Computed values

Compound & Symmetry & System & Functional & Remark & Result & lab value \\
\hline
manganese antimony telluride & No. 12 & (001)-oriented surface, Te-terminated, with Sb, Te and Mn beneath and, on the other side, Te-terminated, with Sb beneath & r2SCAN+rVV10 & - & mean surface energy 0.23 J/m²; mean tensile surface stress averaged over directions 0.1 N/m & - \\
silver zinc vanadium oxide (AgZnVO$_4$) & No. 82 & Ag on the Zn site & DD-RSH-CAM & further charges may be stable & transition level above valence band (+1/0) 0.08 eV; transition level below conduction band (+1/0) 5.53 eV; transition level above valence band (0/-1) 2.17 eV; transition level below conduction band (0/-1) 3.44 eV & - \\
Si$_{1-x}$C$_x$ (x = 0.031) & No. 227 & disordered solid solution & r²SCAN & - & mixing energy 38.2 meV/atom; interaction parameter 1.282 eV per shared site; density 2.36 g/cm³; volume above Vegard's law -0.7 % & - \\
CrP3O9 & P21/c & (001) surface, ending in O (out of 3 O) over CrO (out of CrO3), O, O, P, P, half a plane of O, O, O (out of CrO2), 2 O (out of 3 O) and P, from the bulk band edges & r2SCAN+U & - & ionization energy 7.26 eV & - \\
bixbyite indium oxide & - & pair made of an interstitial F atom and Sn substituting for In & HSE & shallow levels aren't counted & lowest stable charge 0 e & - \\
skutterudite iridium triarsenide & - & - & r²SCAN & - & nearest neighbours (Ir–As) 2.45 Å & - \\
monoclinic hafnium oxide & - & pair made of an O vacancy and C substituting for O & HSE & C_O–v_O(+6) may not be converged & metastable transition level above valence band (+7/+6) 0.45 eV; metastable transition level below conduction band (+7/+6) 5.24 eV; metastable transition level above valence band (+6/+5) 2.50 eV; metastable transition level below conduction band (+6/+5) 3.19 eV & - \\
iron cobaltite & No. 74 & (001)-oriented surface, terminated by a half layer of Co, with Co$_2$O$_4$ beneath, from the bulk band edges & r2SCAN+U & - & ionization energy 5.14 eV & - \\
ReAl$_{12}$ intermetallic & No. 204 & (110)-oriented surface, terminated by a half layer of Al, with 2 Al and 2 Al beneath & r²SCAN & - & outer atoms move out from slab middle (Al) -0.35 Å & - \\
antimony trisulfide & No. 11 & - & r2SCAN+rVV10 & - & energy above hull 56 meV/atom; cohesive energy 3.23 eV/atom; density 4.48 g/cm³; formation energy with spin-orbit coupling -0.253 eV/atom & Sb2S3 (Pnma): cohesive energy 3.12 eV per atom (heats of formation); Sb2S3 (amorphous, orange): formation enthalpy -147.3 kJ/mol, or -0.3053 eV/atom (298 K); Sb2S3 (orthorhombic, Pnma): density 4.61 g/cm³ (single crystal, 293 K) \\
half-Heusler SnPtZr & - & (100)-oriented surface, Pt-terminated, with ZrSn beneath, from the bulk band edges & HSE & - & electron affinity 3.72 eV & - \\
CuCaP$_4$O$_{12}$ & No. 15 & (001)-oriented surface, terminated by 2 O, with O beneath & r²SCAN & - & mean surface energy 0.61 J/m²; empty surface states below conduction bottom 0.25 eV; mean tensile surface stress averaged over directions 0.3 N/m & - \\
calcium cobalt phosphide (Ca$_2$Co$_{12}$P$_7$) & No. 174 & neutral Co vacancy, Wyckoff 3j, x = 0.09, y = 0.39, z = 0, cobalt-rich growth & r²SCAN & - & unrelaxed formation energy 1.13 eV; change of net moment -1 μB & - \\
La$_3$Nb$_{0.5}$Sb$_{0.5}$O$_7$ & No. 63 & disordered solid solution & r²SCAN & The cell didn't keep the structure that is given, since the atoms of one kind of site moved 0.12 Å together, so its values are those of a distorted form & mixing energy -0.5 meV/atom; interaction parameter -0.024 eV per shared site; density 6.38 g/cm³; volume above Vegard's law 0.3 % & - \\
LTO NiLa$_2$O$_4$ & - & Ni vacancy diffusion, ion charge: 2, path: the easiest & HSE06 on a learned potential's paths & - & migration barrier 4.14 eV & - \\
ordered Ba$_{0.5}$Sr$_{0.5}$As & No. 189 & (11$\bar{2}$0)-oriented surface, terminated by a half layer of Sr, with 2 Sr beneath, from the bulk band edges & r2SCAN+rVV10 & - & ionization energy 2.65 eV & - \\
B2 ZnMn & No. 221 & (111)-oriented surface, terminated by a half layer of Zn, with Mn beneath & r²SCAN & - & moment within spheres of topmost atoms (Mn) 4.03 μB & - \\
4H-silicon carbide & - & pair made of vanadium substituting for Si and F substituting for C & HSE & F_C–V_Si(+4) may not be converged & transition level above valence band (+4/+3) 0.14 eV; transition level below conduction band (+4/+3) 3.00 eV & - \\
Ba$_3$ScCO$_3$F$_7$ & No. 63 & (110)-oriented surface, Ba-terminated, with 3 F beneath & r²SCAN & - & surface energy 0.50 J/m2 & - \\
barium calcium telluride (BaCa$_5$Te$_6$) & No. 12 & La substituting for Ca, 4g (0, 0.33, 0), in the defect's most favourable growth limit & r2SCAN+rVV10 with HSE06 band edges & further charges may be stable & formation energy with Fermi level in mid gap -0.54 eV & - \\
Ba3Hf2S7 & Cmmm & - & r2SCAN+rVV10 & - & nearest neighbours (Hf–S) 2.44 Å; nearest neighbours (Ba–S) 3.27 Å & - \\
CuAu-ordered Ga2AsP & P-4m2 & Ga vacancy & r2SCAN with HSE06 band edges & - & unpaired electrons (charge +1) 0.00; unpaired electrons (charge -1) 0.00; unpaired electrons (charge -2) 1; unpaired electrons (charge -3) 0.00 & - \\
silver copper sulfide & No. 62 & (001)-oriented surface, S-terminated, with Ag beneath, from the bulk band edges & r²SCAN & - & ionization energy 5.24 eV & - \\
scandium chromium carbide (Sc$_2$CrC$_3$) & No. 55 & (100)-oriented surface, terminated by Sc (out of ScC), with Cr, C, C (out of ScC), C, 2 Sc, C and ScC beneath & r²SCAN & - & surface energy 2.16 J/m2 & - \\
corundum (alumina) & - & pair made of the O self-interstitial and an interstitial H atom & PBE0 & the host may rearrange around H_i–O_i(+3); the host may rearrange around O_i(+2) & binding energy (positive if they attract) (H_i(+1) + O_i(+2) → H_i–O_i(+3)) -0.19 eV & - \\
C22H34Co2N2O20 & P-1 & (100) surface, ending in O (out of CO) over half a plane of H, O, CO, half a plane of H, H, C (out of CO) and C & r2SCAN+rVV10 & - & surface energy 0.34 J/m2 & - \\
MgRuSn$_4$ intermetallic & No. 140 & (110)-oriented surface, terminated by 2 Sn, with Sn beneath & r²SCAN & - & work function 4.51 eV & - \\
ordered Hg$_{0.5}$Zn$_{0.5}$S & No. 31 & S vacancy, 2a site at x = 0, y = 0.11, z = 0.61, growth conditions giving the lowest defect formation energy & r2SCAN with HSE06 band edges & - & formation energy with Fermi level at valence band top (charge +2) -0.22 eV; formation energy with Fermi level at valence band top (charge 0) 0.74 eV; formation energy with Fermi level at valence band top (charge -1) 2.54 eV; formation energy with Fermi level at valence band top (charge -2) 4.13 eV & - \\
tetragonal scheelite lutetium niobate & - & O self-interstitial, at the defect's most favorable μ limit & r2SCAN with HSE06 band edges & - & formation energy with Fermi level in mid gap 2.59 eV & - \\
octachloronaphthalene & No. 14 & Cl vacancy, Wyckoff position 4e at (0.25, 0.57, 0.26) & r2SCAN+rVV10 with HSE06 band edges & - & unpaired electrons (charge 0) 1; unpaired electrons (charge -1) 0.00 & - \\
yttrium magnesium hafnium oxide (Y$_2$MgHfO$_6$) & No. 14 & (10$\bar{1}$)-oriented surface, terminated by 2 O, with O beneath & r²SCAN & - & filled surface states above valence top 0.41 eV; empty surface states below conduction bottom 0.94 eV; tensile surface stress averaged over directions 2.1 N/m & - \\
CdAg$_2$SiTeS$_3$ & No. 8 & (110)-oriented surface, terminated by a half layer of Te, with Cd beneath, from the bulk band edges & r²SCAN & - & electron affinity 4.27 eV & - \\